Computed values

crystal & symmetry & functional & formation energy [eV per atom] \\
\hline
In2Sb & P63/mmc & r2SCAN+SOC & 0.01 \\
Y2Sc2InN5 & Immm & PET-OMAD-S (machine-learned potential) & -1.50 \\